Simulation summary

At the PET-MAD-S 1.6 (machine-learned potential) level, Pd substituting for Ge in SiGeO4 in Cmmm (1 in 4) shows a ΔE_sub of 4.45 eV.
According to SevenNet-0 (machine-learned potential), a C_N center (site 5 of 6) in Al₅N₆Sc in Cm (substitution level 1/18) has a ΔE_sub of 3.42 eV.
At the revPBE level, P substituting for Ge in diamond-cubic Ge in Fd-3m (1 in 54) (remark: doubtful: it includes the strain energy of another functional's geometry) shows a ΔE_sub of 0.12 eV.
According to PET-OMat-S (machine-learned potential), a Sb_Ge center (site 1 of 3) in ordered Ge₁.₅Si₁.₅N₄ in Cc (substitution level 1/6) has a ΔE_sub of 3.13 eV.